ordered Hg0.5Zn0.5Se [#164] by DFT (LDA) (remark: doubtful: it includes the strain energy of another functional's geometry) -> ΔEf -0.26 eV/atom
Si2GeSb4 [P21/m] by PET-MAD-S 1.6 (machine-learned potential) -> atomic volume 32.8 A^3/atom